Computed values

formula; system; method; remark; number of contacts from film Zr to electrode Ru, normalized by interface area [per nm²]; shortest contact distance between film Zr and electrode Ru atoms [Å]; mean contact distance d(Zr_film–Ru_electrode) [Å]; number of contacts from film Hf to electrode Ru, normalized by interface area [per nm²]; shortest contact distance between film Hf and electrode Ru atoms [Å]; mean contact distance d(Hf_film–Ru_electrode) [Å]
Pca2_1 Hf₀.₅Zr₀.₅O₂(001) ferroelectric capacitor with RuAl(110) top and bottom electrodes in short circuit; 8 cation planes thick, ordered alloy, CsCl-type RuAl strained to fit the film, abrupt single-domain model, polarization counted from cubic fluorite, with 1/2 O added for each outermost cation at its top interface, polarized away from the top interface, at the interface that the polarization points toward; r2SCAN+rVV10; "not checked against measurements; the film reconstructed here"; 8.8; 2.46; 3.14; 7.6; 2.59; 3.10